Calculated properties

At the r2SCAN with semicore states level, an O atom (bonded to 1 In and 2 Ga at 1.84 to 2.14 Å) in amorphous InGaZnO4 of low density (4.75 g/cm³) (defect-free, quenched sample 3) (remark: such values missed their lab check; a learned potential made the glass) shows a ¹⁷O quadrupolar coupling constant C_Q of 4.35 MHz.